Simulation summary

We ran PET-OMat-S (machine-learned potential) on ScCoIr2B2 (space group Cccm) and found that its formation energy is -0.6 eV/atom.